Calculations on ordered Nb0.5Ta0.5Al3 [C2/m] with DFT-LDA (remark: doubtful: it includes the strain energy of another functional's geometry) yield a formation enthalpy of -0.38 eV per atom.
With DFT (r2SCAN), we obtain for CoCu2Pt6W3 [Cmmm] a formation enthalpy of -0.24 eV per atom.
With MS1, we obtain for B4PAsSb2 [Pmm2] a formation enthalpy of 0.12 eV per atom.
With DFT (PBEsol), we obtain for C2N2NbZr3 [Cmmm] a formation enthalpy of -1.36 eV per atom.
With DFT (PBEsol), we obtain for InN4ScY2 [Pmmm] a formation enthalpy of -1.33 eV per atom.
With r²SCAN+rVV10+SOC, we obtain for AlGaPbS4 [P4/nbm] a formation enthalpy of -0.98 eV per atom.
Calculations on AuCu3 [Pmm2] with DFT-LDA yield a formation enthalpy of 0.01 eV per atom. Experimentally, AuCu3 (phase not stated) has a formation enthalpy of -6.84 kcal/mol (298.15 K).
With PET-OMat-S (machine-learned potential), we obtain for Al4CoPt3 [R3] a formation enthalpy of -0.89 eV per atom.
With AM05, we obtain for Ag3Ca6CuMg2 [I4mm] (remark: doubtful: it includes the strain energy of another functional's geometry) a formation enthalpy of -0.14 eV per atom.
Calculations on Br5Cs2ISn2 [Amm2] with DFT (PBEsol) yield a formation enthalpy of -1.32 eV per atom.
With MS0, we obtain for OSrTeZn [P63mc] a formation enthalpy of -1.72 eV per atom.
Calculations on Ba2MgO6Se [Fm-3m] with DFT (PBEsol) (remark: doubtful: two programs disagree under PBEsol) yield a formation enthalpy of -2.19 eV per atom.